| compound | system | functional | remark | harmonic wavenumber [cm-1] |
|---|---|---|---|---|
| SiO2 (amorphous, surface OH: 4.1 nm⁻²) | band of the bend of OH bonded to Si (the highest in wavenumber of 3 such; one mode per cell) at the reacting site before the step O-H* + SiMe3(OEt) → O-SiMe2(OEt)* + CH4, in-plane cell area of 1.5 nm² | PBEsol | such values missed their lab check in r2SCAN+rVV10; one small patch, and a learned potential made the glass | 1176 |